DFT results

Calculations on AlNiYb (space group P$\bar{6}$2m, no. 189) with DFT (r2SCAN) yield an ε$_1$ at 633 nm of -5.3 and a dielectric loss factor ε″ at 633 nm wavelength of 17. With DFT (r2SCAN), we obtain for Pt$_3$Y$_4$ (space group R$\bar{3}$, no. 148) an ε$_1$ at 633 nm of -5.6 and a dielectric loss factor ε″ at 633 nm wavelength of 16. Calculations on PdCo$_5$S$_8$ (space group F$\bar{4}$3m, no. 216) with DFT (r2SCAN) yield an ε$_1$ at 633 nm of 6.2 and a dielectric loss factor ε″ at 633 nm wavelength of 15. Calculations on Ga$_2$Ni$_3$La (space group P6/mmm, no. 191) with DFT (r2SCAN) yield an ε$_1$ at 633 nm of -3.5 and a dielectric loss factor ε″ at 633 nm wavelength of 12. With DFT (r2SCAN), we obtain for Zn$_5$Zr$_4$Y (space group P4/mmm, no. 123) an ε$_1$ at 633 nm of 4.4 and a dielectric loss factor ε″ at 633 nm wavelength of 25. Calculations on In$_3$Sc$_5$ (space group P6$_3$/mcm, no. 193) with DFT (r2SCAN) yield an ε$_1$ at 633 nm of -4.4 and a dielectric loss factor ε″ at 633 nm wavelength of 12. With DFT (r2SCAN), we obtain for AgNi$_2$Ba$_2$ (space group Immm, no. 71) an ε$_1$ at 633 nm of 1.4 and a dielectric loss factor ε″ at 633 nm wavelength of 16. Calculations on CaLaC4 (space group C2/m) with DFT (r2SCAN) yield an ε$_1$ at 633 nm of -0.75 and a dielectric loss factor ε″ at 633 nm wavelength of 0.55. With DFT (r2SCAN), we obtain for tau-Ni$_{21}$Zr$_2$B$_6$ an ε$_1$ at 633 nm of -0.70 and a dielectric loss factor ε″ at 633 nm wavelength of 20. With DFT (r2SCAN), we obtain for Pt$_4$PdSc$_5$ (space group P4/mmm, no. 123) an ε$_1$ at 633 nm of -5.7 and a dielectric loss factor ε″ at 633 nm wavelength of 6.9. With r2SCAN+rVV10, we obtain for AlLa$_3$C$_3$ (space group Pmma, no. 51) an ε$_1$ at 633 nm of -0.46 and a dielectric loss factor ε″ at 633 nm wavelength of 13. Calculations on Mo$_4$Nb$_5$ (space group I4/mmm, no. 139) with DFT (r2SCAN) yield an ε$_1$ at 633 nm of -2.2 and a dielectric loss factor ε″ at 633 nm wavelength of 26.